First-principles data

A Zn atom (bonded to 4 O; 2.28 Å from the defect) at interstitial H (charge +1; as a hydroxyl; nearest metals Zn at 2.3 Å, Zn at 2.4 Å, Zn at 2.5 Å, Ga at 2.8 Å and Zn at 2.8 Å) in amorphous multicomponent oxide with In, Ga and Zn cations in a mole ratio of 1:3:6 was studied in DFT-r2SCAN (remark: such values missed their lab check; a learned potential made the glass), where its quadrupole coupling C_Q of ⁶⁷Zn equals 36.7 MHz and its field-gradient asymmetry η equals 0.44. Within RPBE//rev-vdW-DF2, Si-terminated TiSi(210) (lattice constants b < c < a) with adsorbed SiH3SiHSiH3 (remark: the same calculation in rev-vdW-DF2 missed its lab check; an adsorbate has partly split) is found to have a formation energy (against SiH4(g) and H2(g)) of -0.97 eV. acidic hydrolytic scission of Ge-H in the SiGe cluster model GeH(SiH3)2-H by H3O⁺ in water (3 additional explicit water molecules, 1 M etchant, direct pathway without adduct formation) was studied in LC-ωPBE-D3(BJ)/SMD//B3LYP-D4 (remark: this method missed its lab check; ωB97M-V's barriers for Ge and SiGe are far above those from measured etch rates), where its Gibbs energy barrier at 25 °C (largest rise from the reactants or any minimum reached first) equals 154.3 kJ/mol and its log10 of the Eyring rate per bond in s⁻¹ (25 °C, 1 mol/L of etchant) equals -14.2. Within r2SCAN-D4/SMD//B3LYP-D4, the cleavage of the Si–Si bond in the Si cluster model SiH(SiH3)2-SiH3 by aqueous F⁻ (6 additional explicit water molecules, 1 M etchant, direct pathway without adduct formation) (remark: this method missed its lab check) is found to have a Gibbs energy barrier at 25 °C (largest rise from the reactants or any minimum reached first) of 121.2 kJ/mol and a log10 of the Eyring rate per bond in s⁻¹ (25 °C, 1 mol/L of etchant) of -8.4.